{"compound": "amorphous SiO2 film surface with an areal OH density of 4.1/nm²", "system": "MoCl5 adsorbed on a full inhibitor layer of ethanol (bound by EtOH + OH* → C2H5O* + H2O; 3.4 per nm²), less one molecule per cell,, in-plane cell area 1.45 nm², pressure of the gas 10 Pa", "method": "transition-state theory on r2SCAN+rVV10", "remark": "not checked against measurements; one patch of a glass that a learned potential made; the slab has a lower form; with estimated vibrations", "log10 θ_eq of the intact molecule at 400 °C, neglecting reactions": -5.9}
{"compound": "the aqueous conversion of [Cu(C5H5N)(H2O)2]⁺ (distorted T-shaped, singlet, ligand bound by 1 ring N) to [Cu(C5H5N)(H2O)3]⁺ (tetrahedral, singlet, ligand bound by 1 ring N)", "system": "balanced by liquid water; ligand, in any protonation state: pyridine", "method": "r2SCAN-D4/SMD//B3LYP-D4 with no outer waters", "remark": "not checked against measurements", "standard Gibbs free energy change at 25 °C [kJ mol⁻¹]": 3.0}
{"compound": "amorphous HfO2 with 6.7 OH per nm², after adsorbing 1.7 HCl per nm²", "system": "1.20 nm² cell", "method": "r2SCAN+rVV10", "remark": "one patch of a glass that a learned potential made", "pre-modification mean Bader charge of surface Hf that becomes bonded to 1 added Cl [e]": 2.71, "average Bader charge on surface Hf atoms with 1 added Cl, after surface modification [e]": 2.70, "mean interatomic distance, prior to modification, along the Hf–O back bonds that stay intact, for surface Hf binding 1 added Cl [Å]": 2.144, "mean Hf–O back-bond length after modification, intact back bonds of surface Hf bonded to 1 added Cl [Å]": 2.159}
{"compound": "the aqueous equilibrium [Co(HO2)(H2O)5]²⁺ + HO2⁻ ⇌ [Co(H2O2)(O2)(H2O)4]⁺ + H2O", "system": "ligand, in any protonation state: peroxide", "method": "ωB97M-V/C-PCM//B3LYP-D4 with no outer waters", "remark": "the same calculation in ωB97M-V/SMD missed its lab check; a ligand is largely a radical, so the oxidation state is only formal", "log₁₀ K_bind (25 °C)": 27.4}